DFT results

Q: What does PET-OMAD-S (machine-learned potential) give for In4AlP4As in I-4m2?
A: The shear modulus (Hill average) is 30.53 GPa, the Young's modulus (Hill average) is 79.30 GPa, the elastic constant C11 is 114.2 GPa, the elastic constant C12 is 30.31 GPa, the elastic constant C13 is 52.47 GPa and the elastic constant C33 is 91.64 GPa.

Q: What does PET-OMat-S (machine-learned potential) give for BaAuCuGe2 in I-4m2, #119?
A: The shear modulus (Hill average) is 16.00 GPa, the Young's modulus (Hill average) is 44.24 GPa, the elastic constant C11 is 107.5 GPa, the elastic constant C12 is 29.58 GPa, the elastic constant C13 is 50.64 GPa and the elastic constant C33 is 86.30 GPa.

Task: estimate the MACE-MPA-0 (machine-learned potential) result for NbNi3Si4 in R3, #146.
Answer: shear modulus (Hill average) 48.67 GPa, Young's modulus (Hill average) 132.9 GPa, elastic constant C11 221.9 GPa, elastic constant C12 121.9 GPa, elastic constant C13 136.9 GPa and elastic constant C33 256.6 GPa

Q: What does PET-OMAD-S (machine-learned potential) give for WV3C4 in P-6m2, #187?
A: The shear modulus (Hill average) is 193.3 GPa, the Young's modulus (Hill average) is 477.8 GPa, the elastic constant C11 is 530.5 GPa, the elastic constant C12 is 144.2 GPa, the elastic constant C13 is 167.0 GPa and the elastic constant C33 is 732.5 GPa.

Task: estimate the MACE-MPA-0 (machine-learned potential) result for Mg6Ag2Pd in P-3m1, #164.
Answer: shear modulus (Hill average) 18.12 GPa, Young's modulus (Hill average) 48.67 GPa, elastic constant C11 92.74 GPa, elastic constant C12 44.22 GPa, elastic constant C13 21.67 GPa and elastic constant C33 104.7 GPa

Q: What does SevenNet-l3i5+D3(BJ) (machine-learned potential) give for Mg2Ge2P3As in C2, #5?
A: The shear modulus (Hill average) is 23.06 GPa, the Young's modulus (Hill average) is 62.28 GPa, the highest zone-centre vibration of the computed cell is 370.3 cm⁻¹, the Poisson's ratio (Hill average) is 0.351, the longitudinal speed of sound in a polycrystal is 5.472 km/s and the transverse speed of sound in a polycrystal is 2.625 km/s.

Q: What does PET-OMat-S (machine-learned potential) give for Ta2WSi6 in C222, #21?
A: The shear modulus (Hill average) is 135.7 GPa, the Young's modulus (Hill average) is 330.2 GPa, the Poisson's ratio (Hill average) is 0.217, the longitudinal speed of sound in a polycrystal is 6.389 km/s, the transverse speed of sound in a polycrystal is 3.840 km/s and the elastic Debye temperature is 520.7 K.

Task: estimate the SevenNet-l3i5 (machine-learned potential) result for Ba4CoCuAg2N2 in I4/mmm.
Answer: shear modulus (Hill average) 19.75 GPa, Young's modulus (Hill average) 50.96 GPa, elastic constant C11 71.42 GPa, elastic constant C12 31.95 GPa, elastic constant C13 19.68 GPa and elastic constant C33 78.99 GPa

Task: estimate the SevenNet-0 (machine-learned potential) result for Mg2Sn2P3Sb in C2.
Answer: shear modulus (Hill average) 16.16 GPa, Young's modulus (Hill average) 43.64 GPa, highest zone-centre vibration of the computed cell 335.6 cm⁻¹, Poisson's ratio (Hill average) 0.350, longitudinal speed of sound in a polycrystal 4.308 km/s and transverse speed of sound in a polycrystal 2.070 km/s

Q: What does PET-OMat-S (machine-learned potential) give for In2CO in P-4m2, #115?
A: The shear modulus (Hill average) is 47.72 GPa, the Young's modulus (Hill average) is 122.7 GPa, the elastic constant C11 is 198.5 GPa, the elastic constant C12 is 49.93 GPa, the elastic constant C13 is 76.91 GPa and the elastic constant C33 is 96.73 GPa.

Q: What does SevenNet-0 (machine-learned potential) give for Sc3Au2Rh in P4/mmm, #123?
A: The shear modulus (Hill average) is 14.57 GPa, the Young's modulus (Hill average) is 41.91 GPa, the elastic constant C11 is 121.0 GPa, the elastic constant C12 is 104.4 GPa, the elastic constant C13 is 111.1 GPa and the elastic constant C33 is 133.2 GPa.

Q: What does PET-OMat-S (machine-learned potential) give for Mn3Fe2RuNi3Ga3 in Imm2?
A: The shear modulus (Hill average) is 77.57 GPa, the Young's modulus (Hill average) is 204.1 GPa, the highest zone-centre vibration of the computed cell is 282.1 cm⁻¹, the energy of mixing from MnRuNiGa and MnFeNiGa in the F-43m structure is -4.903 meV/atom, the Poisson's ratio (Hill average) is 0.315 and the longitudinal speed of sound in a polycrystal is 5.779 km/s.